Simulation summary

Task: estimate the RPBE//r²SCAN+rVV10 result for an inhibitor layer of benzoic acid (bound by PhCOOH → C7H5O2* + ½ H2) on Cu(111) (clean surface) (surface cell area 1.48 nm²) (remark: r2SCAN+rVV10 missed its lab check on layers' densities and losses).
Answer: reaction energy per molecule for raising the grafting density from 0 to 0.7 nm⁻² 0.12 eV, reaction energy per molecule for raising the grafting density from 0.7 to 1.3 nm⁻² 0.44 eV, reaction energy per molecule for raising the grafting density from 1.3 to 2 nm⁻² 0.33 eV, reaction energy per molecule for raising the grafting density from 2 to 2.7 nm⁻² 0.27 eV, reaction energy per molecule for raising the grafting density from 2.7 to 3.4 nm⁻² 0.58 eV and reaction energy per molecule for raising the grafting density from 3.4 to 4 nm⁻² 0.55 eV

Q: What does BEEF-vdW on rev-vdW-DF2 geometries give for an ordered monolayer of the carboxylic acid C11H5F17O2 (R-COOH → RCOO* + H*, R = 1H,1H,2H,2H-perfluorodecyl, H* on a surface anion) on (1̄11) face of bare monoclinic HfO₂ (remark: not checked against measurements; a small difference, which magnifies errors)?
A: The grafting energy per additional molecule between grafting densities of 2.29 and 3.44 nm⁻² (negative = favourable) is -2.5 eV.

Task: estimate the optB88-vdW on rev-vdW-DF2 geometries result for an ordered monolayer of the aminosilane C6H17NSi (O-H* + R-SiMe2(NMe2) → O-SiMe2R* + HNMe2, R = ethyl) on OH-covered (0001) face of α-Al₂O₃ bearing 15.3 bridging OH groups per square nanometre (remark: not checked against measurements; a small difference, which magnifies errors).
Answer: grafting energy per additional molecule between grafting densities of 2.04 and 2.56 nm⁻² (negative = favourable) -0.8 eV and grafting energy per additional molecule between grafting densities of 2.56 and 3.41 nm⁻² (negative = favourable) 2.5 eV

Task: estimate the rev-vdW-DF2//r²SCAN+rVV10 result for an inhibitor layer of hexafluoroacetylacetone (enol) (bound by Hhfac + OH* → C5HO2F6* + H2O) on amorphous SiO₂ with 4.1×10¹⁴ OH/cm² (surface cell area 1.45 nm²) (remark: r2SCAN+rVV10 missed its lab check on layers' densities and losses; one patch of a glass that a learned potential made; the full layer is unfavourable at 200 °C and 100 Pa; the slab has a lower form; this layer may not form).
Answer: reaction energy per molecule for raising the grafting density from 2.1 to 2.8 nm⁻² 0.60 eV and reaction energy per molecule for raising the grafting density from 2.8 to 3.4 nm⁻² 1.19 eV